Computed values

Pd$_5$GaP [#123]
functional: AM05
density of electronic states g(E) within roughly 0.2 eV on either side of the Fermi level: 0.128 states/eV per atom

Pt$_2$Se$_3$ [#166], (0001) biaxial strain, ε = -2%
functional: BEEF-vdW
mean atomic volume: 21.8 Å³/atom

SrAu$_2$ [#191], fixed BaAu$_2$ cell
functional: PBEsol
Debye characteristic temperature from elastic data: 128.5 K

Cs2FeF5 [P4/mmm]
functional: HSE06
calculated E$_g$: 4.79 eV